Compound  Space group  System  Theory  Result
trigonal ordered Ba0.5Sr0.5In2O4  #162  -  r²SCAN+D3(BJ)-ATM  V/N 17.4 Å³ per atom
A15 V3Ir  -  +2.4% biaxial strain in the (111) plane  PET-OMAD-S (machine-learned potential)  lowest optical phonon frequency at Γ (imaginary shown as negative) 122.5 cm^-1